Calculated properties

Sr2Bi2O5 (P21/m), Zr substituting for Bi (site 1 of 2), 1 in 8 by HSE06 (remark: doubtful: it includes the strain energy of another functional's geometry) → substitution energy E$_{sub}$ -4.45 eV
K$_2$NaCrH$_6$ (Fm$\bar{3}$m, #225) by PBEsol → G$_{Hill}$ 21.32 GPa, VRH Young's modulus 51.33 GPa, C$_{11}$ 53.27 GPa, C$_{12}$ 16.66 GPa, C$_{44}$ 23.61 GPa, maximum local spin moment 2.875 μ_B
FePt$_2$Ga(1 0 0) surface (I4/mmm, #139), 5.8 Å slab by HSE06 → DOS within ~0.2 eV of E$_F$ 0.357 states/eV per atom
Cu$_2$Sb$_2$Se$_5$, neutral selenium vacancy (VSe) (next to 2 Cu) in a sheet, 36-atom supercell, referenced to the pure elements by r²SCAN+SOC (remark: doubtful: it includes the strain energy of another functional's geometry) → E$_{form}$ 0.40 eV
Ba$_4$Ca$_2$SnGeTe$_8$ (C2/m, #12) by mBEEF → calculated energy band gap 1.87 eV
PbSnSTe (P21/m), (010) surface, 10.8 Å film by PBEsol → surface energy 0.38 J/m2
Pd$_3$CuAgSb (Pm, #6) by HISS (remark: doubtful: it includes the strain energy of another functional's geometry) → energy of mixing ΔE$_{mix}$ (reference states: Pd$_3$Ag$_2$Sb and Pd$_3$Cu$_2$Sb, both in space group Cmmm) 17.67 meV/atom
Au2Sn (I4/mmm), (100) surface, 13.0 Å film by r2SCAN → average nearest-neighbor distance 2.783 Å, distance between the top and bottom atomic planes of the slab 11.07 Å, smallest interatomic separation 2.771 Å